Calculated properties

Ba3 Ca1 Te4 (Cmmm), -1% biaxial strain parallel to (001) by DFT (r2SCAN) => ΔE vs. the undeformed cell 1.628 meV/atom, average in-plane stress (tensile positive) -0.643 GPa
VO (P4/nmm), +1.5% shear strain between [100] and [001] by PBEsol+DMFT => largest long-lived d-shell local moment in the paramagnetic state 0.498 Bohr magnetons, largest instantaneous d-electron local moment 1.786 Bohr magnetons, QP mass enhancement 1.747
Co3 Pd1 Si4 (R3) by DFT (r2SCAN) => V/N 11.4 A^3/atom
Nb1 Ru3 Si4 (R3) by hybrid DFT (HSE06) (remark: without LO-TO splitting) => ω$_{max}$(Γ) 444 1/cm
cadmium oxide (Fm$\bar{3}$m), uniaxial strain ε = -2.4% along [001] by hybrid DFT (HSE06) => frequency of the lowest Γ-point optical mode (negative values denote imaginary frequencies) 220.4 1/cm
AgInAl3 (I4mm) by DFT (LDA) => V/N 18.8 A^3/atom
C2 Si1 Ta2 V1 (I4mm) by DFT-PBEsol => D(E) averaged from about 0.2 eV below to about 0.2 eV above E$_{F}$ 0.405 states/eV per atom, G$_{VRH}$ 106.7 GPa, modulus of elasticity (Hill average) 273.9 GPa, second-order elastic constant C$_{11}$ 401.9 GPa, second-order elastic constant C$_{12}$ 202.1 GPa, second-order elastic constant C$_{13}$ 97.28 GPa
Co2ZnGe2 (P-3m1), on the lattice of Co2SiGe2 by hybrid DFT (HSE06) => D(E) averaged from about 0.2 eV below to about 0.2 eV above E$_{F}$ 0.362 states/eV per atom
Sr2BN2Cl (R-3m) by DFT (LDA) => computed band gap 2.21 eV
LaTlS2 (R3m) by r2SCAN+rVV10 => computed band gap 2.23 eV
Al3 Ti2 (P4/m) by hybrid DFT (HSE06) => V/N 15.9 A^3/atom
Ge1 Si7 (Pmm2) by DFT (r2SCAN) => computed band gap 0.72 eV
Ca1 Cl3 In1 (Cmcm), using the CaInBr$_{3}$ cell parameters by hybrid DFT (HSE06) => computed E$_{g}$^dir 4.244 eV
Br3 Cd1 Cl3 Rb1 Sb1 (P1) by HSE06+BSE => lowest direct exciton binding energy 0.933 eV, spectral position of the lowest-energy bright exciton 3.039 eV, RI at 589 nm (incl. excitons) 2.221
As1 Au2 In1 Se4 (P1) by DFT (r2SCAN) (remark: without LO-TO splitting) => ω$_{max}$(Γ) 244 1/cm
Ge2 Sn1 Ta3 (P3m1) by PET-OMat-S (machine-learned potential) => V/N 21.5 A^3/atom